crystal  space group  theory  remark  net moment [μB/atom]
TmAlO3  P6_3/mmc, No. 194  r2SCAN  4f moments left out  0.0
Mo2Ni3Si  P63/mmc  r2SCAN  the magnetic order is undecided  0.2
Na4PbO4  P-1, No. 2  r2SCAN  -  0.0
Tl2C2O5  C2/c, No. 15  r²SCAN+rVV10  -  0.0
Lu2HgS4  P2/c, No. 13  r²SCAN+rVV10  -  0.0
Ba2Rh5B4  C2/m, No. 12  r2SCAN  -  0.0
LaPt  P6_3/mmc, No. 194  PBE  -  0.0
AcPtSn  P2_1/c, No. 14  r²SCAN+rVV10  -  0.0
HfSn2O4  P4_2/mbc, No. 135  r2SCAN  -  0.0
CaMgGa2C6  P6mm, No. 183  r2SCAN  -  0.0
Tl2MgCl4  I4/mmm, No. 139  r2SCAN  -  0.0
ThHfTe2F4  P4mm, No. 99  r²SCAN+D4  -  0.0